{"formula": "Cu3POSe3", "sg": "Cm", "case": "electrons", "xc": "r2SCAN with spin–orbit coupling", "remark": "The undoped crystal's own electrons and holes change the coefficient by 10 μV/K or more up to 10¹⁸ per cm³ at 600 K and up to 10¹⁹ at 900 K, and the second set's often at heavier doping and lower temperature too. Those values hang on the gap, and on giving electrons and holes the same relaxation time. r2SCAN usually makes a gap too narrow. HSE06 gives these bands a gap of 1.28 eV", "Seebeck coefficient at 600 K (doping 1e+18 per cm³) [μV/K]": -432, "Seebeck coefficient at 600 K (doping 1e+19 per cm³) [μV/K]": -271, "Seebeck coefficient at 600 K (doping 1e+20 per cm³) [μV/K]": -151, "Seebeck coefficient at 600 K (doping 1e+21 per cm³) [μV/K]": -72}
{"formula": "ZrSr4N4", "sg": "#2", "case": "n-type carriers", "xc": "HSE06 with spin–orbit coupling", "Seebeck coefficient at 600 K (doping 1e+18 per cm³) [μV/K]": -462, "Seebeck coefficient at 600 K (doping 1e+19 per cm³) [μV/K]": -268, "Seebeck coefficient at 600 K (doping 1e+20 per cm³) [μV/K]": -104}